CaLaGaO4 in Pnma / DFT-r2SCAN / magnetization M: 0.00 μB per atom
As₁₅Ga₁₅MnSe in Cm, monoclinic / DFT-r2SCAN / magnetization M: 0.00 μB per atom
B₁₂Mg₈O₂₅Te in P4̄3m, cubic / DFT-r2SCAN / magnetization M: 0.00 μB per atom
L12 Pt₃Sn / DFT-PBEsol / magnetization M: 0.00 μB per atom
PbLa7GaAl7O24 in P1 / r²SCANh / magnetization M: 0.00 μB per atom
ScTa2C3 in C2/m / DFT-r2SCAN / magnetization M: 0.00 μB per atom
α-Ni₂P₂Th / DFT-r2SCAN / magnetization M: 0.00 μB per atom
V2TeO8 in P-3 / r²SCAN+U+rVV10 / magnetization M: 0.00 μB per atom
Al₈Ca₄IrLa₄Pd₃₁ in Pmmm, orthorhombic / DFT-r2SCAN (remark: the magnetic order is undecided) / magnetization M: 0.00 μB per atom
As₂Mg₂NiRh in Pmn2₁, orthorhombic / DFT-r2SCAN / magnetization M: 0.00 μB per atom
Ir9HgSn8Te2 in P-3m1 / DFT-r2SCAN / magnetization M: 0.00 μB per atom
HfSeZr in P4/nmm, tetragonal / DFT-r2SCAN (remark: the magnetic order is undecided) / magnetization M: 0.00 μB per atom
MnNiO₃ in C2/m, monoclinic / DFT-HSE06 / magnetization M: 0.60 μB per atom; vs measured: MnNiO3 (ilmenite, R-3): saturation moment per atom = 0.14 μB (approximate, per formula unit)
F₆Na₂Rh in P3̄1m, trigonal / DFT-r2SCAN / magnetization M: 0.00 μB per atom
ScMoSi62 in R3m / DFT-r2SCAN / magnetization M: 0.00 μB per atom
CCsN₂OSc in P4/nmm, tetragonal / r²SCAN+rVV10 / magnetization M: 0.00 μB per atom